Simulation summary

- rhombohedral In₂Al₅As₄P₃ (space group R3m), (0001) in-plane biaxial strain of +0.5%: r2SCAN lowest optical phonon at the zone centre (negative if imaginary) 35.63 cm⁻¹, mean electronic relative permittivity 8.527, long-wavelength refractive index (mean over directions) 2.920
- hexagonal Ir-Pd compound IrPd (space group P-6m2): r2SCAN volume 14.6 Å³/atom
- hexagonal Ti₂RhPtSi₂ (titanium rhodium platinum silicide) (space group P-6m2): PBEsol formation energy -0.93 eV/atom
- monoclinic InPbTe (indium lead telluride) (space group C2/m): optPBE-vdW density of states within about 0.4 eV of the Fermi level 0.298 states/eV per atom
- RhPt3 (space group P4/mmm): PBEsol resistivity at 300 K 9.8 μΩ cm
- trigonal Zr-Mo compound Zr₂Mo (space group P-3m1): PBEsol formation energy 0.06 eV/atom
- pyrite-type cadmium peroxide: WC (remark: doubtful: it includes the strain energy of another functional's geometry) formation energy -0.55 eV/atom
- orthorhombic BaSrCdP₂ (barium strontium cadmium phosphide) (space group Cmc2₁), at the lattice parameters of BaSrZnP₂: PBE0 computed smallest direct gap 2.295 eV
- trigonal MgZn₅O₆ (magnesium zinc oxide) (space group P-3m1), at 3 GPa: r²SCAN+D3(BJ)-ATM lowest optical phonon at the zone centre (negative if imaginary) 72.26 cm⁻¹, mean electronic relative permittivity 4.343, long-wavelength refractive index (mean over directions) 2.084, birefringence (extraordinary less ordinary index) -0.018
- orthorhombic Ti-V-Ni-Pd compound Ti₅VNiPd (space group Pmm2): HSE06 density of states within about 0.2 eV of the Fermi level 0.664 states/eV per atom
- rhombohedral K₃TeO₃F₃ (space group R3): PBEsol elastic constant C33 36.00 GPa, elastic constant C44 19.76 GPa, Poisson's ratio (Hill average) 0.289, longitudinal speed of sound in a polycrystal 4.061 km/s, transverse speed of sound in a polycrystal 2.213 km/s, elastic Debye temperature 284.6 K
- rhombohedral Sc₂AsTe (space group R-3m): HSE06 (remark: doubtful: it includes the strain energy of another functional's geometry) formation energy -1.51 eV/atom
- trigonal Mg₂HgZn₃Te₆ (magnesium mercury zinc telluride) (space group P3m1): HSEsol computed smallest direct gap 1.394 eV, hole mass (harmonic mean over directions) 0.293 m_e
- delta1-molybdenum mononitride: r2SCAN (remark: without LO-TO splitting) highest zone-center phonon 504 cm-1
- tetragonal ordered Rb₀.₅K₁.₅S (space group P-4m2): MACE-MPA-0 (machine-learned potential) volume 36.5 Å³/atom
- scheelite strontium tungstate (space group I4₁/a), [110] axis strained by +1.5%, remaining dimensions unchanged: HSE06 computed smallest direct gap 6.049 eV